Simulation summary

Q: What does optB88-vdW give for monoclinic C1 Co2 Si2 Y2 (space group C2/m, No. 12) (at 1.5 GPa)?
A: The calculated bandgap is 0.00 eV.

Task: estimate the PET-OMat-S (machine-learned potential) result for monoclinic Mo1 Zr5 (space group C2/m, No. 12) (+2.4% biaxial strain in the (001) plane).
Answer: average volume per atom 22.3 Å^3/atom

Task: estimate the r2SCANh+SOC result for rhombohedral Al3 Ga4 In1 Sb8 (space group R3m, No. 160).
Answer: calculated minimum direct band gap 0.605 eV

Q: What does DFT-PBEsol give for Cu2InAlSe4 (space group I-4) (+1.5% biaxial strain in the (001) plane, other dimensions held) (remark: without LO-TO splitting)?
A: The top zone-centre optical mode is 325 cm^-1.

Task: estimate the DFT-HSE06 result for tetragonal Ba1 Se2 Te1 (space group P4mm, No. 99) (+2% biaxial strain in the (001) plane).
Answer: calculated bandgap 0.00 eV

Task: estimate the PET-MAD-S 1.6 (machine-learned potential) result for InAl5P4Sb2 (space group P3m1).
Answer: bulk modulus 66 GPa

Q: What does rVV10 give for tungstenite (WS2) (space group P6_3/mmc, No. 194) (+1.12% shear strain between [11-20] and [0001])?
A: The E_strained − E_unstrained is 0.106 meV atom⁻¹ and the shear stress σ_s is 0.160 GPa.

Q: What does vdW-DF3-opt2 give for Sr4MgZnAl2In4 (space group P1)?
A: The formation energy per atom is -0.40 eV per atom.